At the r²SCAN level, CaCu$_{4}$Zn$_{8}$ (I4/mmm, no. 139) shows a Re(ε) at 633 nm of -18 and an imaginary permittivity ε″ at 633 nm of 14.

At the r²SCAN level, Sc$_{3}$Ni$_{2}$Ga$_{3}$ (P$\bar{6}$2m, no. 189) shows a Re(ε) at 633 nm of -4.7 and an imaginary permittivity ε″ at 633 nm of 16.

According to r²SCAN, La$_{2}$Ru$_{5}$Si$_{4}$ (Fmmm, no. 69) has a Re(ε) at 633 nm of 6.2 and an imaginary permittivity ε″ at 633 nm of 18.

According to r²SCAN, HfPt$_{5}$Al (P4/mmm, no. 123) has a Re(ε) at 633 nm of 23 and an imaginary permittivity ε″ at 633 nm of 36.

According to r²SCAN, Zr2Ni2Ge (C2/c) has a Re(ε) at 633 nm of -2.6 and an imaginary permittivity ε″ at 633 nm of 18.

According to r²SCAN, BaCaMg2Ga2 (P-3m1) has a Re(ε) at 633 nm of 0.59 and an imaginary permittivity ε″ at 633 nm of 16.

According to r²SCAN, MoRh$_{2}$Pt$_{4}$ (C2/m, no. 12) has a Re(ε) at 633 nm of -24 and an imaginary permittivity ε″ at 633 nm of 44.

According to r²SCAN, Y2HfN3 (Immm) has a Re(ε) at 633 nm of -1.2 and an imaginary permittivity ε″ at 633 nm of 0.71.

At the r²SCAN level, Ca2Ag9Zn3 (C222) shows a Re(ε) at 633 nm of -19 and an imaginary permittivity ε″ at 633 nm of 9.5.

At the r²SCAN level, SrNi6In6 (Immm) shows a Re(ε) at 633 nm of -4.6 and an imaginary permittivity ε″ at 633 nm of 14.

At the r2SCAN+U level, Ba$_{2}$NiO$_{4}$ (I4/mmm, no. 139) shows a Re(ε) at 633 nm of 2.7 and an imaginary permittivity ε″ at 633 nm of 4.1.

According to r²SCAN, Li$_{2}$PtAu$_{5}$ (I4/mmm, no. 139) has a Re(ε) at 633 nm of -11 and an imaginary permittivity ε″ at 633 nm of 15.

According to r²SCAN, Y4ScAl5 (P4/mmm) has a Re(ε) at 633 nm of -2.3 and an imaginary permittivity ε″ at 633 nm of 32.

At the r²SCAN level, Ta$_{2}$CuAu (P4mm, no. 99) shows a Re(ε) at 633 nm of -2.3 and an imaginary permittivity ε″ at 633 nm of 25.

At the r²SCAN level, Ca2Ni3AlAs4 (P-4m2) shows a Re(ε) at 633 nm of 5.9 and an imaginary permittivity ε″ at 633 nm of 10.

At the r²SCAN level, C15 GdAl$_{2}$ shows a Re(ε) at 633 nm of -3.2 and an imaginary permittivity ε″ at 633 nm of 24.

At the r²SCAN level, Ni7In2GaAs2 (C2/m) shows a Re(ε) at 633 nm of -9.6 and an imaginary permittivity ε″ at 633 nm of 20.

At the r²SCAN level, Ca$_{3}$Au$_{2}$Si$_{3}$ (Cmcm, no. 63) shows a Re(ε) at 633 nm of 5.1 and an imaginary permittivity ε″ at 633 nm of 16.

According to r²SCAN, SrLa$_{2}$In$_{9}$ (P4/mmm, no. 123) has a Re(ε) at 633 nm of -21 and an imaginary permittivity ε″ at 633 nm of 20.

At the r²SCAN level, SrNiZn$_{2}$ (Cmcm, no. 63) shows a Re(ε) at 633 nm of -7.3 and an imaginary permittivity ε″ at 633 nm of 12.

According to r²SCAN, Sr$_{2}$NiGe$_{2}$ (C2/m, no. 12) has a Re(ε) at 633 nm of 1.7 and an imaginary permittivity ε″ at 633 nm of 13.

At the r²SCAN level, Ca2YZn3 (P4/mmm) shows a Re(ε) at 633 nm of -2.8 and an imaginary permittivity ε″ at 633 nm of 12.

At the r²SCAN level, ZrTaB$_{3}$ (Cmcm, no. 63) shows a Re(ε) at 633 nm of 3.0 and an imaginary permittivity ε″ at 633 nm of 21.

At the r²SCAN level, SrPd$_{4}$Sn$_{2}$ (P4$_{2}$/mnm, no. 136) shows a Re(ε) at 633 nm of -8.0 and an imaginary permittivity ε″ at 633 nm of 13.

At the r²SCAN level, Li$_{2}$BaAl$_{2}$Ge$_{2}$ (R$\bar{3}$m, no. 166) shows a Re(ε) at 633 nm of 24 and an imaginary permittivity ε″ at 633 nm of 24.

According to r2SCAN+rVV10, Sn$_{3}$Sb (C222, no. 21) has a Re(ε) at 633 nm of -34 and an imaginary permittivity ε″ at 633 nm of 24.

At the r²SCAN level, NdNiSn (Pnma) shows a Re(ε) at 633 nm of 2.6 and an imaginary permittivity ε″ at 633 nm of 15.

According to r²SCAN, Pd$_{6}$Cu$_{5}$Ga (Cmmm, no. 65) has a Re(ε) at 633 nm of -9.8 and an imaginary permittivity ε″ at 633 nm of 20.

At the r²SCAN level, CuTi$_{8}$N$_{4}$ (C2/m, no. 12) shows a Re(ε) at 633 nm of 1.5 and an imaginary permittivity ε″ at 633 nm of 17.

According to r²SCAN, Cu8SnS8 (P-4m2) has a Re(ε) at 633 nm of 1.7 and an imaginary permittivity ε″ at 633 nm of 2.1.

According to r²SCAN, Mg$_{6}$Pd$_{2}$Ag (P$\bar{3}$m1, no. 164) has a Re(ε) at 633 nm of -5.2 and an imaginary permittivity ε″ at 633 nm of 12.

According to r²SCAN, Ti$_{2}$Pt$_{3}$Si$_{4}$ (Cmce, no. 64) has a Re(ε) at 633 nm of 3.8 and an imaginary permittivity ε″ at 633 nm of 24.